Computed values

With PBE, we obtain for RbNbN2 in R-3m (remark: doubtful) a direction-averaged optical dielectric constant of 10.27 and a long-wavelength refractive index n∞ averaged over polarisation directions of 3.205.
Calculations on cubic aluminium nitride in F-43m with PBE yield a direction-averaged optical dielectric constant of 4.634. As measured, it has an electronic permittivity of 4.2 (zinc blende).
With PBEsol, we obtain for CaMgAsBr in Pmm2 (remark: doubtful: differences from other cells or methods may come from unequal k-meshes, smearings or other settings) a direction-averaged optical dielectric constant of 5.456 and a long-wavelength refractive index n∞ averaged over polarisation directions of 2.336.
Calculations on rhombohedral PtS7SeSn3 in R3m (uniaxial strain ∥ [0001]: +0.5%) with PBEsol (remark: doubtful) yield a direction-averaged optical dielectric constant of 8.291 and a long-wavelength refractive index n∞ averaged over polarisation directions of 2.879.